NbSnS2Se2 (P3m1)
functional: r2SCAN
N(E) within ~0.2 eV of EF: 0.544 states/eV per atom

tungsten molybdenum nitride (WMoN) (R3m), P = 4.5 GPa
functional: WC
N(E) within ~0.2 eV of EF: 0.542 states/eV per atom
average electron speed at the Fermi level: 4.096 10⁵ m/s

intermetallic Ni3Sn2Bi2 (Cm), biaxially strained by -3% in the (010) plane, cell otherwise fixed
functional: PBEsol
remark: doubtful: the k-mesh, or the interpolation on it, may be too coarse
N(E) within ~0.2 eV of EF: 0.397 states/eV per atom

rocksalt zirconium nitride, +2% [111] uniaxial strain
functional: rSCAN
N(E) within ~0.2 eV of EF: 0.316 states/eV per atom
average electron speed at the Fermi level: 10.45 10⁵ m/s

manganese (Mn) (Im-3m)
functional: RPBE
remark: not the ground state; doubtful: the cell isn't fully relaxed
N(E) within ~0.2 eV of EF: 2.292 states/eV per atom
average electron speed at the Fermi level: 2.952 10⁵ m/s
Voigt–Reuss–Hill shear modulus: 47.98 GPa
E_Hill: 135.1 GPa
single-crystal elastic constant C11: 247.7 GPa
single-crystal elastic constant C12: 241.8 GPa
experiment: Mn (cubic): Young's modulus = 198 GPa; Mn (α, I-43m): shear modulus = 79.5 GPa

Cd2Zn2S3Te (Pmmm)
functional: LDA
N(E) within ~0.2 eV of EF: 0.168 states/eV per atom

intermetallic Mg5In (P-62m), +1.5% [0001] uniaxial strain
functional: LDA (VWN)
N(E) within ~0.2 eV of EF: 0.464 states/eV per atom

molybdenum iridium nickel silicide (Mo2Ir2NiSi4) (P3m1), at the lattice parameters of Mo2Co2NiSi4
functional: MS2
N(E) within ~0.2 eV of EF: 0.426 states/eV per atom